PBEsol run on ordered Ba0.5Sr0.5P2O6 (P2/m, no. 10) finished: volume per atom = 11 A^3/atom
Tersoff (force field) run on SiGe (P-3m1), +3% biaxial strain in the (0001) plane finished: volume per atom = 22 A^3/atom
PET-MAD-S 1.6 (machine-learned potential) run on ZrVSiGe (Pmm2) finished: volume per atom = 16 A^3/atom
PBEsol run on B5P3AsSb (R3m, no. 160) (remark: doubtful: it relaxed to a cell whose proportions differ from the given one's by over 8%) finished: volume per atom = 13 A^3/atom